{"compound": "InAl3P4", "space_group": "P-43m", "system": "B_P center, atomically ordered alloy, growth limit most favourable to defect formation, boron and phosphorus chemical potentials of -0.25 and -0.76 eV, respectively, measured from the elements", "method": "r2SCAN with HSE06 band edges", "remark": "an unsure finite-size correction; not checked against measurements", "formation energy with Fermi level at valence band top (charge +4) [eV]": 3.94}
{"compound": "Al7BN8", "space_group": "Cm", "system": "W_B center, ordered alloy, chemical potentials referenced to the elemental phases", "method": "hybrid DFT (HSE06)", "remark": "a hybrid suits this metal reservoir poorly; not checked against measurements", "formation energy with Fermi level at valence band top (charge -1) [eV]": 7.37}
{"compound": "luzonite-type Ga3AlAs4", "system": "Mn_Ga center, ordered alloy, chemical potentials referenced to the elemental phases", "method": "hybrid DFT (HSE06)", "remark": "not converged with the cell's size; a hybrid suits this metal reservoir poorly; not checked against measurements", "formation energy with Fermi level at valence band top (charge 0) [eV]": 0.81}
{"compound": "ScAl7N8", "space_group": "Cm", "system": "Ir_Al center, ordered alloy, lattice site 2a, coordination shell N ×4 at avg. 1.91 Å, best-case growth for forming this defect, Δμ(Ir) = 0 eV, Δμ(Al) = -2.23 eV w.r.t. the pure elements", "method": "r2SCAN with HSE06 band edges", "remark": "the host itself is unstable; the chemical potentials are unsure; not checked against measurements", "formation energy with Fermi level at valence band top (charge +2) [eV]": 0.73, "formation energy with Fermi level at valence band top (charge +1) [eV]": 2.35, "formation energy with Fermi level at valence band top (charge 0) [eV]": 4.82, "formation energy with Fermi level at valence band top (charge -1) [eV]": 8.11, "formation energy with Fermi level at valence band top (charge -2) [eV]": 12.02, "formation energy with Fermi level in mid gap [eV]": 4.82}